Calculated properties

wurtzite CoO(0001) with 5.7 bridging OH per nm² (a model of cobalt's native oxide), carrying the product of MoCl5 → MoCl4* + Cl*, reaction MoCl4* + H2 → MoHCl3* + HCl, supercell area 1.40 nm², p_gas = 10 Pa by transition-state theory on optB88-vdW//r2SCAN+rVV10 (remark: not checked against measurements; a lower path may exist; a spin crossing wasn't calculated; other bonds change too; the precursor's own reaction is doubtful; this method nearly closes the oxide's gap) => log10 of net reaction events per site per second at 150 °C, disregarding competing reactions -11.2, log10 of net reaction events per site per second at 250 °C, disregarding competing reactions -8.0, log10 of net reaction events per site per second at 350 °C, disregarding competing reactions -5.9, log10 of net reaction events per site per second at 450 °C, disregarding competing reactions -4.4
gaseous Sn(OMe), name: methoxotin by ωB97M-V without VV10//ωB97X-D3(BJ) (remark: not checked against measurements) => mean static electronic polarizability volume α′ 10.1 Å³
non-crystalline InGaZnO4, O atom (bonded to 2 In, 1 Ga and 1 Zn; 2.90 Å from the defect) at an O vacancy (charge +2; the missing O was bonded to 2 Ga and 1 Zn; nearest metals Zn at 1.9 Å, Ga at 2.1 Å, Ga at 2.7 Å, In at 3.6 Å and Ga at 3.8 Å) by LAK on r2SCAN geometries (remark: such values missed their lab check; a learned potential made the glass; includes a lasting rearrangement of the glass) => oxygen-17 quadrupolar coupling C_Q 3.05 MHz
α-cristobalite SiO2(101) with 4.9 single silanols per nm², Hf atom (in Cl3GeH2HfO3; bonded to O and 3 Cl, and to O of the surface) of the adsorbed product of the step Ge-O-H* + HfCl4 → Ge-O-HfCl3* + HCl (earlier: GeCl4 binds at O-H and loses Cl as HCl, then H2O replaces the grafted group's Cl with OH, releasing HCl (three times)), coverage 0.61 per nm² by PBEsol ΔSCF on r2SCAN+rVV10 geometries (remark: not checked against measurements; the product may have lower forms; less sure for a transition metal in a compound) => ΔBE(Hf 4f7/2) vs. gas-phase HfCl4 (reference Hf bonded to 4 Cl) -1.19 eV
OH-terminated amorphous HfO2 (6.7 OH nm⁻²), reaction OH* + toluidine → C7H8N* + H2O (toluidine = p-toluidine), supercell area 1.19 nm², p_gas = 10 Pa by transition-state theory on ωB97M-V//r2SCAN+rVV10 (remark: r2SCAN+rVV10 missed its lab check on sticking probabilities; one patch of a glass that a learned potential made; with estimated vibrations) => Arrhenius parameter E_a for the rate constant from the adsorbed state at 250 °C 1.12 eV, log10 of the forward rate constant from the adsorbed state (s⁻¹) at 250 °C 2.0, log10 of the backward rate constant (s⁻¹) at 250 °C 12.8, log10 of the reaction probability per impingement at T = 250 °C -6.5
sulfur–iridium neutral-atom pair in isolation, positive sign corresponds to δ+ on Ir, lowest electronic state obtained by scalar-relativistic r2SCAN => dipole moment at a separation of 0.3 Å -3.45 D, dipole moment at a separation of 0.35 Å -3.96 D, dipole moment at a separation of 0.4 Å -2.85 D, dipole moment at a separation of 0.45 Å -2.40 D, dipole moment at a separation of 0.5 Å -1.95 D, dipole moment at a separation of 0.6 Å 0.80 D
gaseous CoF4, name: cobalt tetrafluoride by ωB97X-D3(BJ) => Hirshfeld charge on Co 0.72 e, partial charge per F atom (Hirshfeld) -0.18 e, net Hirshfeld spin population at the Co site 3.41, Hirshfeld spin population per F atom 0.40
clean (0001) surface of ruthenium, HfCl4 adsorbed on a full inhibitor layer of ethanol (bound by EtOH → C2H5O* + ½ H2; 5.7 per nm²), less one molecule per cell,, supercell area 1.57 nm², p_gas = 10 Pa by transition-state theory on rev-vdW-DF2//r2SCAN+rVV10 (remark: not checked against measurements; the inhibitors move aside, over an unknown barrier; with estimated vibrations) => log10 of the equilibrium fractional coverage by the intact molecule at 250 °C, ignoring reactions 0.0
Mo (space group Im-3m), ledge along [1-10] on the (110)-oriented surface, average over 10-fold coordinated Mo atoms (neighbors within 3.25 Å) on the stepped (5 5 -2) surface with 7.8 Å wide terraces and unreconstructed single-layer steps by GGA-PBEsol => z − z_bulk (z along the outward normal of the vicinal surface) -0.10 Å, mean signed deviation of bond lengths from their bulk values -1.5 %, occupied d-band center relative to the Fermi level -2.34 eV
amorphous Si3N4 with 4.3 NH2 and 4.3 NH per nm², Mo(CO)6 adsorbed on a full inhibitor layer of benzenethiol (bound by PhSH + NH2* → C6H5S* + NH3; 3.4 per nm²), less one molecule per cell,, 1.16 nm² cell, gas at 10 Pa by transition-state theory on r2SCAN+rVV10 (remark: not checked against measurements; one patch of a glass that a learned potential made; the slab has a lower form; with estimated vibrations) => log10 of the equilibrium fractional coverage by the intact molecule at 250 °C, ignoring reactions -8.6
Os (space group P63/mmc), J ∥ [-12-10] on (10-11), single crystal, Fuchs-Sondheimer-type diffuse surfaces with p = 0 by r2SCAN + a Boltzmann size-effect model (remark: not checked against measurements) => resistivity of a 5 nm wide square wire at 295 K 17.5 μΩ-cm, resistivity of a 10 nm wide square wire at 295 K 13.2 μΩ-cm, resistivity of a 20 nm wide square wire at 295 K 10.8 μΩ-cm
TiN(111) with a full monolayer of O at the next-layer N lattice sites and 1/3 ML H bonded to O, reaction OH* + H2 → H* + H2O, supercell area 0.93 nm², p_gas = 10 Pa by transition-state theory on optB88-vdW//r2SCAN+rVV10 (remark: r2SCAN+rVV10 missed its lab check on barriers) => Arrhenius parameter E_a for the rate constant from the adsorbed state at 250 °C 2.72 eV, log10 of the forward rate constant from the adsorbed state (s⁻¹) at 250 °C -15.6, log10 of the backward rate constant (s⁻¹) at 250 °C -2.8, log10 of the reaction probability per impingement at T = 250 °C -28.3